1. BaAgAuF12 [Pmm2, orthorhombic]: HSE06+D3 (remark: doubtful: the cell and its end members may not have kept one structure) ΔH_mix relative to BaAu2F12 (P-4m2) and BaAg2F12 (P-4m2) -0.140 meV atom⁻¹